Sr₂Mg₃O₅ (Immm), under uniaxial strain of -0.8% in the [001] direction; r2SCAN+D3(BJ)-ATM; calculated smallest direct gap 2.467 eV